Sr2Pd4CuGe3 in P-4m2 | HSEsol | average DOS within approximately ±0.4 eV of the Fermi level: 0.436 states/eV per atom
HfTa2Se6 in C2/m, two-dimensional (2D) nanosheet, 1 layer | r2SCAN+D3(BJ) | cleavage energy: 0.43 J m-2
Ti2MnPd3Cd2 in Fmmm | PBEsol (remark: doubtful) | formation enthalpy: -0.24 eV per atom
La4AsTe3 in R-3m | r2SCAN | average DOS within approximately ±0.2 eV of the Fermi level: 0.525 states/eV per atom
L12 Fe3Ga, molybdenum-for-gallium substitution (MoGa), 1 in 8 | AM05 (remark: doubtful: it includes the strain energy of another functional's geometry) | ΔE_sub: 1.41 eV
delafossite ScCuO2 in R-3m, lead-for-scandium substitution (PbSc), 1 in 13 | r2SCAN | unit-cell parameter a: 3.248 Å | lattice parameter c: 17.07 Å | avg. dopant–NN distance (6 neighbors): 2.367 Å | atomic volume change ΔΩ/Ω0: 2.300 %
SiSTe in P21/c, two-dimensional (2D) nanosheet, 1 layer | HSE06+D3 | electron affinity (EA): 3.21 eV
Rb2CaSn2Se4 in C2/m | PBEsol | formation enthalpy: -1.05 eV per atom
Pt8CuAg in P4/m | PBEsol | longitudinal sound speed in the polycrystalline material: 4.212 km/s | polycrystalline transverse sound velocity: 1.855 km/s | Debye temperature from elastic constants: 253.7 K
Cs2SnCl2At2 in I4/mmm | HSE06 | computed largest gap near EF: 2.135 eV | computed E_gap (HOMO-LUMO): 2.135 eV
La2NiAgZn in P21/m, (001) surface plane, 6.9 Å film | HSE06 | average DOS within approximately ±0.2 eV of the Fermi level: 0.661 states/eV per atom
WRu2 in I41/amd | PBEsol+DMFT | maximum dynamically screened moment of a d shell in the paramagnetic state: 0.095 μB | maximum equal-time d-shell moment: 1.549 μB | ratio of the quasiparticle effective mass to the band mass: 1.141
Cu3AsS2Se2 in Fmm2, phosphorus-for-arsenic substitution (PAs), 1 in 4 | PBEsol | ΔE_sub: -0.24 eV
Sc2ZnVO6 in P1 | r2SCAN | maximum spin magnetic moment on a single atom: 0.801 μB
ordered Si0.5Ge0.25Sn0.25 in Ama2, neutral tin vacancy defect (VSn), 32-atom cell, from the pure elements | HSE06 (remark: doubtful: it includes the strain energy of another functional's geometry) | formation energy E_f: 0.42 eV
Zr3Mn3Ge2Si in P-62m | HSEsol | magnetic moment: 0.94 μB per atom
CaSb in P63/mmc | r2SCAN | n at 193 nm: 1.648 | extinction coefficient at 193 nm: 2.060
Cd5Hg2ZnS8 in Cm, neutral Cd vacancy (site 3 of 5), 48-atom cell, from the pure elements | LDA (remark: doubtful: it includes the strain energy of another functional's geometry) | formation energy E_f: 4.26 eV
LaAg2Zn in R-3m, neutral zinc vacancy defect (VZn), 32-atom cell | r2SCAN | average outward relaxation of the first-neighbor shell around the defect: -0.031 Å | largest displacement of a host atom: 0.077 Å
ordered In0.5Ga0.5P in Cmmm | r2SCAN | Debye temperature from elastic constants: 317.6 K
3R β-CuCNS in R3m, W substituting for Cu, 1 in 8 | HSEsol | computed E_gap (HOMO-LUMO): 0.819 eV | net μ_spin per cell: 1 μB | maximum spin magnetic moment on a single atom: 0.209 μB
Fe3Ge in Fm-3m, gallium-for-iron substitution (GaFe) (next to 8 Fe), 1 in 24 | PET-OMat-S (machine-learned potential) | ΔE_sub: 0.46 eV
CaGa2Ge in P4/mmm | PBEsol | volume: 19.5 Å³ per atom
SnCd2HgSe4 in I-4 | PET-MAD-S 1.6 (machine-learned potential) | volume: 31.3 Å³ per atom
In5Ga2Sn4 in C2/m, lead-for-tin substitution (PbSn) (8-fold site), 1 in 12 | WC (remark: doubtful: it includes the strain energy of another functional's geometry) | ΔE_sub: 0.10 eV
Sn7Ge2Si5 in R3m, arsenic-for-germanium substitution (AsGe) (next to 1 Si and 3 Sn), 1 in 6 | HSE06 | ΔE_sub: 0.48 eV
InScN2 in Pmc21 | r2SCAN | unit-cell parameter a: 3.555 Å | b: 6.128 Å | lattice parameter c: 5.514 Å
NbCo4Au in F-43m, neutral gold-on-niobium antisite (AuNb), 24-atom cell, from the pure elements | r2SCAN+rVV10 (remark: doubtful: it includes the strain energy of another functional's geometry) | formation energy E_f: 1.06 eV
IrInO4 in P2/c, (001) surface plane, 5.3 Å film | HISS+SOC (remark: doubtful: it includes the strain energy of another functional's geometry) | surface energy: 1.40 J m-2
In3Al3P5As in P1, neutral phosphorus vacancy defect (VP) (site 4 of 5), 24-atom cell, from the pure elements | SevenNet-l3i5+D3(BJ) (machine-learned potential) | formation energy E_f: 3.09 eV
BaBS3 in P1, neutral boron vacancy defect (VB) (site 2 of 2), 30-atom cell, from the pure elements | r2SCAN | formation energy E_f: 2.89 eV
In5Al3As2Sb6 in Pm, Se substituting for Sb (site 1 of 6), 1 in 12 | r2SCAN+D3(BJ) | computed E_gap (HOMO-LUMO): 0.000 eV